Computed values

Calculations on the (10-11) facet of WB4 (tungsten tetraboride) (P6_3/mmc) with r2SCAN yield a vacuum work function of 5.11 eV.
Calculations on the (001) surface of ScSnTe (P4/nmm) with r2SCAN yield a vacuum work function of 5.30 eV.
With r2SCAN, we obtain for the (10-14) surface of Re3B (R-3c) a vacuum work function of 4.66 eV.
With r2SCAN, we obtain for the (10-13) surface of Cr3Tc2C4 (P63/mmc) (no spin) a vacuum work function of 4.77 eV.
Calculations on the (0001) surface of VGe2 (P6222) with r2SCAN yield a vacuum work function of 4.31 eV.
With r2SCAN, we obtain for the (001) facet of Sc3Se2S2 (C2/m) a vacuum work function of 4.28 eV.
With r2SCAN, we obtain for the (110) facet of V2TiO6 (P4_2/mnm) a vacuum work function of 5.67 eV.
With r2SCAN, we obtain for the (110) facet of NiGe2 (nickel digermanide) (Fm-3m) (ISPIN = 1) a vacuum work function of 4.67 eV.
Calculations on the (510) facet of W3Ta2Si10 (C2/m) with r2SCAN yield a vacuum work function of 4.37 eV.
With r2SCAN, we obtain for the (30-32) facet of Sc3B5C (P-62m) a vacuum work function of 3.46 eV.
Calculations on the (110) facet of CuZrHf (P4/nmm) with r2SCAN yield a vacuum work function of 3.90 eV.
Calculations on the (111) surface of IrZnGa2 (P42/mnm) with r2SCAN yield a vacuum work function of 4.22 eV.
With LDA, we obtain for the (0001) facet of Hg3Mg2Er (P-3m1) a vacuum work function of 3.86 eV.
Calculations on the (117) facet of NiNb2 (Fmmm) (ISPIN = 1) with r2SCAN yield a vacuum work function of 4.02 eV.
With r2SCAN, we obtain for the (111) facet of W4Ta5B2 (Pmmn) a vacuum work function of 4.73 eV.
Calculations on the (101) facet of WYC2 (Pnma) with r2SCAN yield a vacuum work function of 2.70 eV.
With r2SCAN+rVV10, we obtain for the (01-13) facet of GeSb2 (P-3m1) a vacuum work function of 4.51 eV.
With r2SCAN, we obtain for the (100) facet of Al3Pd5 (Pbam) a vacuum work function of 4.47 eV.
Calculations on the (10-10) facet of Mo4Nb3 (R-3m) with r2SCAN yield a vacuum work function of 3.89 eV.
With r2SCAN, we obtain for the (001) facet of Co2Si (dicobalt silicide) (Pnma) a vacuum work function of 4.61 eV.
Calculations on the (001) facet of ZrLiSe2 (I4_1/amd) with PBEsol yield a vacuum work function of 3.85 eV.
Calculations on the (11-20) facet of NiAs-type PbPt with r2SCAN yield a vacuum work function of 4.32 eV.
With r2SCAN, we obtain for the (11-20) facet of Mo2WMgN6 (R3m) a vacuum work function of 3.61 eV.
With PBEsol, we obtain for the (11-22) facet of Hf5Si3B (P6_3/mcm) a vacuum work function of 3.86 eV.
Calculations on the (310) surface of PrOs4B4 (P42/n) with r2SCAN yield a vacuum work function of 4.49 eV.
With PBEsol, we obtain for the (103) facet of CuRhLiSb (P4/nmm) a vacuum work function of 3.92 eV.
With r2SCAN, we obtain for the (010) facet of Tl5CdZrLu (Pmmm) a vacuum work function of 3.60 eV.
With PBEsol, we obtain for the (110) surface of Ti4ON4 (I4/m) a vacuum work function of 3.76 eV.
With r2SCAN, we obtain for the (11-20) facet of Ga3Co2Li (P-3m1) a vacuum work function of 3.63 eV.
With r2SCAN, we obtain for the (110) surface of Pd3CuZn5 (C2/m) (another cut) a vacuum work function of 4.73 eV.
With r2SCAN, we obtain for the (013) facet of IrRhCa (Imma) a vacuum work function of 3.66 eV.
Calculations on the (100) facet of RhNiLiSb (P4/nmm) (ISPIN = 1) with r2SCAN yield a vacuum work function of 4.13 eV.